Computed values

Q: What does r²SCAN+rVV10 give for the (101) facet of As₃Ga₂In (#9) (As-terminated, with InGa₂As beneath)?
A: The mean surface energy is 0.78 J/m² and the mean tensile surface stress averaged over directions is 0.6 N/m.